{"formula": "monoclinic GaSc5N6(010)", "sg": "#12", "case": "4.7 Å thick film", "xc": "HSEsol", "calculated band gap [eV]": 0.38}
{"formula": "orthorhombic VS2 (vanadium(IV) sulfide)", "sg": "#64", "case": "free-standing 2D crystal, number of layers: 1", "xc": "rev-vdW-DF2", "calculated band gap [eV]": 0.00}
{"formula": "HfAu5", "sg": "Cmmm", "case": "(010) surface, 18.1 Å film", "xc": "MS-PBEl", "remark": "doubtful: it includes the strain energy of another functional's geometry", "surface energy [J/m²]": 0.95}
{"formula": "trigonal Zr2N2Te", "sg": "#164", "case": "zirconium-site hafnium (Hf_Zr), 1 out of 12", "xc": "BEEF-vdW", "density of states within about 0.4 eV of the Fermi level [states/eV per atom]": 0.122}
{"formula": "monoclinic SnCsF2Br(010)", "sg": "#8", "case": "7.1 Å thick film", "xc": "PBEsol", "electron affinity [eV]": 2.53}
{"formula": "tetragonal Zn5NbHf4(101)", "sg": "#123", "case": "13.0 Å thick film", "xc": "PBEsol", "density of states within about 0.2 eV of the Fermi level [states/eV per atom]": 0.763}
{"formula": "rhombohedral CuPt3Ca2", "sg": "#166", "case": "neutral platinum on the copper site (Pt_Cu), 24-atom cell, chemical potentials of the pure elements", "xc": "PET-OMat-S (machine-learned potential)", "formation energy [eV]": -0.58}
{"formula": "trigonal Al4PAsSb2", "sg": "#156", "case": "neutral aluminum vacancy (V_Al) (next to 3 P and 1 Sb), 32-site supercell", "xc": "r²SCAN", "mean outward shift of the defect site's first shell of neighbours [Å]": 0.059, "largest shift of a host atom [Å]": 0.441}
{"formula": "hexagonal RhV2C(11-20)", "sg": "#194", "case": "7.1 Å thick film", "xc": "SOGGA", "density of states within about 0.2 eV of the Fermi level [states/eV per atom]": 0.901}
{"formula": "hexagonal SnAl5Ba5", "sg": "#187", "case": "aluminum-site mercury (Hg_Al) (4-fold site), 1 out of 20", "xc": "rMS-RPBEl", "remark": "doubtful: it includes the strain energy of another functional's geometry", "substitution energy [eV]": -0.33}
{"formula": "triclinic Ga5InP3Sb3", "sg": "#1", "case": "neutral antimony vacancy (V_Sb) (site 3 of 3), 24-site supercell", "xc": "r²SCAN", "mean outward shift of the defect site's first shell of neighbours [Å]": -0.106, "largest shift of a host atom [Å]": 0.703}
{"formula": "tetragonal Hf2Si (dihafnium silicide)", "sg": "#140", "xc": "PBEsol", "density of states within about 0.4 eV of the Fermi level [states/eV per atom]": 0.465}